DFT results

Calculations on Hf3NiRh2 in P4/mmm with MACE-MPA-0 (machine-learned potential) yield a G$_{H}$ of 37.28 GPa, an E$_{Hill}$ of 103.6 GPa, a single-crystal elastic constant C11 of 191.9 GPa, a single-crystal elastic constant C12 of 140.3 GPa, a single-crystal elastic constant C13 of 137.6 GPa and a single-crystal elastic constant C33 of 191.8 GPa.